Bi2CsF7 (space group #65), +1.5% uniaxial deformation along [001]; DD-RSH-CAM; calculated smallest direct gap 7.121 eV